| compound | symmetry | system | theory | work function φ [eV] | measured |
|---|---|---|---|---|---|
| (110) gallium surface | Cmcm, No. 63 | 15.7-Å-thick slab | PBEsol | 4.03 | Ga (α-Ga, Cmce): work function = 4.35 eV |